Calculated properties

1. a 2-atom Pd cluster on Mo(110), with half a layer of O in threefold hollows (2×1), lowest form found, including any reaction with the surface: RPBE (remark: the same calculation in r2SCAN+rVV10 missed its lab check; may include a change of the surface itself; it reacts with the surface, and a lower structure may well be missing; this method wrongly makes the bulk metal magnetic) energy per atom relative to the bulk metal 0.08 eV
2. amorphous indium gallium zinc oxide with an atomic ratio of In:Ga:Zn = 1:1:4, Zn atom (bonded to 5 O; to 4 O without the defect; 3.89 Å from the defect) at interstitial H (charge -1; as a hydroxyl; nearest metals Zn at 2.5 Å, Zn at 2.5 Å, Zn at 2.5 Å, Zn at 2.8 Å and Ga at 3.2 Å): LAK on r²SCAN geometries (remark: such values missed their lab check; a learned potential made the glass; it may ionize in a larger cell; metals trap two of the electrons, and in HSE06 such forms are almost never as stable as charge +1) quadrupole coupling C_Q of ⁶⁷Zn -16.6 MHz
3. H/NbN(100) with 10.3 H atoms nm⁻² adsorbed on the originally clean surface, removal of one surface atom as NH3(g), A = 0.78 nm² per surface cell: RPBE//r²SCAN+rVV10 (remark: not checked against measurements; a rebuilt layer, which a real surface needn't reach; an upper bound) removal energy (at the easiest site found, with any ligands taken from the surface) 1.13 eV
4. otherwise H-covered diamond(001)-2×1, reaction Br* + H* → HBr(g) (recombinative desorption) at the two atoms of one dimer (C-Br and C-H), 1.01 nm² cell: ωB97M-V//r²SCAN+rVV10 (remark: r2SCAN+rVV10 missed its lab check on barriers; a higher saddle may lie on the way; a lower path may exist; the products lie above the transition state; the saddle covers only part of the step; the saddle may be that of another motion; the surface rearranged as it relaxed) activation barrier 3.03 eV, overall barrier (largest rise from any state to a later one, desorption included) 3.36 eV
5. fluorinated monoclinic ZrO2(-111) surface at a F coverage of 18.0 nm⁻², reaction Zr(CF3COO)2* + 2 F* → Zr vacancy + ZrF2(CF3COO)2(g) at a top Zr atom (originally bonded to 6 F; already out on the surface, 6.4 Å from its lattice site), restructured surface, 1.33 nm² supercell: r²SCAN+rVV10 (remark: not checked against measurements; the surface has many rebuilt forms, and lower ones may exist; the surface is metastable, as it has a lower form) desorption energy of the etch product 3.70 eV
6. H loss from SiH3CH3* to give SiH2CH3* and H* on the Si-terminated (111) facet of NiSi2 already carrying 9.5 Cl adatoms per nm², lateral cell area: 1.15 nm²: rev-vdW-DF2 (remark: this method missed its lab check on clean surfaces' barriers; the surface itself rearranges; the layer rearranges into a higher form than its reference, and a lower one may exist) activation barrier from the adsorbed reactant 1.69 eV, reverse activation barrier from the separately adsorbed products 1.05 eV, energy of the transition state relative to the gas-phase reactant 1.45 eV
7. β-Ga2O3 (C2/m), Ca on Ga's site next to Zr on Ga's site, charge +1, spin 1/2, on the Ga site with 6 O at a mean 2.00 Å and the Ga site with 6 O at a mean 2.00 Å, about C1 symmetry, nucleus: Ca with 6 O at 2.15 to 2.31 Å, part of the defect, 2.29 Å from the atom with the most spin: HSE06 hybrid DFT (remark: the isotropic part lacks core polarization) principal ⁴³Ca hyperfine value (smallest in size) 1.51 MHz, principal ⁴³Ca hyperfine value (middle in size) 2.74 MHz, principal ⁴³Ca hyperfine value (largest in size) 2.79 MHz
8. 1L CuInP2Se6 (CuInP2S6 prototype), under +4% biaxial strain, relaxed from a polar initial structure, polarization up: DFT-LDA (remark: the same calculation in r2SCAN+rVV10 missed its lab check) height of the mobile cation above the layer's middle 1.302 Å
9. single Sn-for-Si substitution 0.4 Å under the terminating Sc plane of ScSi(010), axis convention c < a < b: RPBE on rescaled rev-vdW-DF2 geometries (remark: the same calculation in rev-vdW-DF2 missed its lab check on pure metals; reference state: run without spin, though it may be magnetic) segregation energy (from the like site 5.4 Å deep, negative if this site is favored) -0.61 eV
10. gas-phase dissociation Sc(NHMe)3⁻ → Sc(NHMe)2⁻ + NHMe: ωB97M-V//ωB97X-D3(BJ) (remark: not checked against measurements; the ion is at best metastable) dissociation energy at 0 K 3.36 eV
11. sapphire (Al2O3), N–Zn defect pair (N(O)–Zn(Al)), minimum-energy configuration at every charge state: HSE06 hybrid DFT (remark: not checked against measurements) transition level above valence band (0/-1) 2.04 eV, pressure coefficient of the transition level's height above the valence band (0/-1) 0 meV/GPa, pressure coefficient of the transition level's depth below the conduction band (0/-1) 51 meV/GPa
12. NiSi (No. 62), P hopping between interstitial positions, stable configuration: substitutional P on the Si sublattice plus the ejected Si atom: PBEsol on rescaled r²SCAN geometries (remark: not checked against measurements; the lowest interstitial has a host atom off its site, which may take a high barrier to reach; in the undisturbed crystal it would dissolve less, bind to vacancies much more strongly and perhaps move faster; reaching this path from the most stable site may cost more) migration barrier for diffusion within the (001) plane (without zero-point energy) 1.78 eV, migration barrier for diffusion within the (001) plane (with zero-point energy from r2SCAN) 1.76 eV
13. cubic SiC (3C, F-43m) with 3.12% of the carbon atoms replaced by vanadium (1.5×10²¹ cm⁻³), without spin-orbit coupling, r2SCAN cell size and shape kept as before doping, periodically spaced neutral dopants, local point group 3m: HSE06 on r²SCAN geometries (remark: not checked against measurements; the valence band edge is ill-defined) theoretical mean energy of the lowest majority-spin V d level in the gap (above the valence band edge) 0.35 eV, theoretical bottom of the lowest majority-spin V d level in the gap (above the valence band edge) 0.18 eV, theoretical top of the lowest majority-spin V d level in the gap (above the valence band edge) 0.48 eV, filling of the lowest majority-spin V d level in the gap 100 %, share on V of the lowest majority-spin V d level in the gap 46 %
14. amorphous indium gallium zinc oxide with an atomic ratio of In:Ga:Zn = 4:1:1, Zn atom (bonded to 5 O; to 6 O without the defect; 3.91 Å from the defect) at an O vacancy (charge +2; the missing O was bonded to 4 In; nearest metals In at 2.0 Å, In at 2.3 Å, In at 2.5 Å, In at 2.6 Å and In at 3.1 Å): LAK on r²SCAN geometries (remark: such values missed their lab check; a learned potential made the glass; includes a lasting rearrangement of the glass) quadrupole coupling C_Q of ⁶⁷Zn 9.4 MHz
15. monoclinic HfO2, Ta–H defect pair (Ta(Hf)–H(i)), charge +1, spin 1/2, about C1 symmetry, nucleus: Hf with 7 O at 2.04 to 2.24 Å, 3.41 Å from the atom with the most spin: HSE06 hybrid DFT (remark: hardly checked against measurements for such a metal; this charge is never the stable one; the isotropic part lacks core polarization) isotropic ¹⁷⁷Hf hyperfine coupling a 8.69 MHz, axial ¹⁷⁷Hf hyperfine coupling b (A∥ = a + 2b) -0.21 MHz
16. one Cd atom on free-standing single-layer 1T-PtSe2 with one Pt atom removed: RPBE on r²SCAN+rVV10 geometries (remark: not checked against measurements; may not be converged; a trap on the path costs more to leave; from below, a trap on the path costs more to leave; leaving the opening costs more) barrier to pass through the sheet from where it lands (from above) 0.35 eV, barrier to pass through the sheet from where it lands (from below) 0.70 eV